We ran r²SCAN on an O atom (bonded to 2 Ga and 1 Zn; 3.16 Å from the defect) at an O vacancy (charge +2; the missing O was bonded to 3 Ga; nearest metals Ga at 2.0 Å, Ga at 2.2 Å, Ga at 2.4 Å, Zn at 3.1 Å and Ga at 3.1 Å) in amorphous gallium-zinc oxide (2:1 Ga:Zn) (remark: such values missed their lab check; a learned potential made the glass) and found that its ¹⁷O quadrupole coupling constant (C_Q) is 5.94 MHz and its asymmetry parameter of the nuclear quadrupole interaction is 0.79.